rock-salt SrO (Fm-3m) was studied in DFT (r2SCAN), where its mean electron mass equals 0.52 m_e. When it is measured, the electron mass is 0.77 m_e (polaron, Hall mobility). Within DFT (r2SCAN), LiSbTeO<sub>6</sub> (R3, no. 146) is found to have a mean electron mass of 0.55 m_e. SrCdSbBr (P-3m1, no. 164) was studied in DFT (r2SCAN), where its mean electron mass equals 0.15 m_e. TlCdF<sub>3</sub> (Pm-3m, no. 221) was studied in DFT (r2SCAN), where its mean electron mass equals 0.61 m_e. Within DFT (r2SCAN), PbGe<sub>3</sub>S<sub>4</sub> (Pm, no. 6) is found to have a mean electron mass of 0.26 m_e. Within DFT (r2SCAN), Tl<sub>2</sub>BaW<sub>2</sub>O<sub>8</sub> (R-3m, no. 166) is found to have a mean electron mass of 2.05 m_e. ordered KMnAs<sub>0.5</sub>P<sub>0.5</sub> (P4mm, no. 99) was studied in DFT (r2SCAN), where its mean electron mass equals 1.77 m_e. Within DFT (r2SCAN), CaGa<sub>2</sub>S<sub>4</sub> (Cccm, no. 66) is found to have a mean electron mass of 0.52 m_e. Y(OH)<sub>2</sub>Br (P2<sub>1</sub>/m, no. 11) was studied in DFT (r2SCAN), where its mean electron mass equals 1.24 m_e. Na<sub>3</sub>SnSb<sub>3</sub>Te<sub>7</sub> (R3, no. 146) was studied in r²SCAN+rVV10, where its mean electron mass equals 0.26 m_e. α-HfNI was studied in r²SCAN+D4, where its mean electron mass equals 0.45 m_e. SrCdHfSnO<sub>6</sub> (R3, no. 146) was studied in DFT (r2SCAN), where its mean electron mass equals 0.36 m_e. CaSn<sub>2</sub>N<sub>2</sub> (P-3m1, no. 164) was studied in DFT (r2SCAN), where its mean electron mass equals 0.87 m_e. Within DFT (r2SCAN), CsCu<sub>2</sub>I<sub>3</sub> (Cmcm, no. 63) is found to have a mean electron mass of 0.30 m_e. leiteite ZnAs<sub>2</sub>O<sub>4</sub> was studied in DFT (r2SCAN), where its mean electron mass equals 1.07 m_e. Cs<sub>2</sub>ZrO<sub>3</sub> (Cmcm, no. 63) was studied in r²SCAN+rVV10, where its mean electron mass equals 0.92 m_e. BaAl2Te4 (I422) was studied in r²SCAN+rVV10, where its mean electron mass equals 0.33 m_e. wurtzite ZnO was studied in HSE06 with spin-orbit coupling where it matters, where its mean electron mass equals 0.26 m_e. In the lab, it shows an electron mass of 0.27 m_e (mean value). Within r²SCAN+rVV10, SrCd<sub>2</sub>Sb<sub>2</sub> (P-3m1, no. 164) is found to have a mean electron mass of 0.14 m_e. Within r²SCAN+rVV10, LiSrN (P42/mmc) is found to have a mean electron mass of 0.28 m_e. Within r²SCAN+D4, As<sub>4</sub>Te<sub>5</sub>I<sub>2</sub> (R-3m, no. 166) is found to have a mean electron mass of 0.41 m_e. PbCu<sub>2</sub>O<sub>2</sub> (C2/c, no. 15) was studied in DFT (r2SCAN), where its mean electron mass equals 0.43 m_e. Within r²SCAN+rVV10, Ga<sub>2</sub>OSe<sub>2</sub> (Cm, no. 8) is found to have a mean electron mass of 0.18 m_e. Within DFT (r2SCAN), Ba<sub>8</sub>HfSn<sub>7</sub>O<sub>24</sub> (P4/mmm, no. 123) is found to have a mean electron mass of 0.24 m_e. Within r²SCAN+rVV10, CsCl-type TlBr (Pm-3m) is found to have a mean electron mass of 0.22 m_e. In experiments on it, the electron mass is 0.5 m_e (cubic, polaron). RbLiO (Pnma) was studied in DFT (r2SCAN), where its mean electron mass equals 0.43 m_e. Pb<sub>2</sub>ScSbO<sub>6</sub> (R3, no. 146) was studied in DFT (r2SCAN), where its mean electron mass equals 0.40 m_e. Within r²SCAN+rVV10, ZnGeAs<sub>2</sub> (Pna2<sub>1</sub>, no. 33) is found to have a mean electron mass of 0.22 m_e. Within DFT (r2SCAN), BaLaInTe<sub>3</sub> (C2/m, no. 12) is found to have a mean electron mass of 0.64 m_e. Within DFT (r2SCAN), CaY2H4O2 (I4/mmm) is found to have a mean electron mass of 1.17 m_e. CsLuS<sub>2</sub> (P6<sub>3</sub>/mmc, no. 194) was studied in DFT (r2SCAN), where its mean electron mass equals 0.48 m_e. Bi<sub>3</sub>SI<sub>7</sub> (P3m1, no. 156) was studied in r²SCAN+D4, where its mean electron mass equals 0.49 m_e.